amorphous InGaZnO4 (cooled at 3 K/ps), O atom (bonded to 1 In, 1 Ga and 1 Zn; to 2 In, 1 Ga and 1 Zn without the defect; 2.87 Å from the defect) at an O vacancy holding two H (charge +2; as one H on metal and a hydroxyl; the missing O was bonded to 1 In, 1 Ga and 1 Zn; nearest metals In at 2.0 Å, Ga at 2.0 Å, Zn at 2.5 Å, Zn at 2.9 Å and Ga at 2.9 Å) | r²SCAN (remark: such values missed their lab check; a learned potential made the glass; the sign means little, as η is near 1) | quadrupole coupling C_Q of ¹⁷O: 2.97 MHz | field-gradient asymmetry η: 0.92